First-principles data

1. Dy₂NiPtO₆ in No. 14, temperature: 300: Boltzmann equation in PET-OMat, on a structure that the potential relaxed and DFT didn't (remark: without scattering by spins) lattice thermal conductivity along the c axis at 300 K (BTE, MLIP) 3.06 W m⁻¹ K⁻¹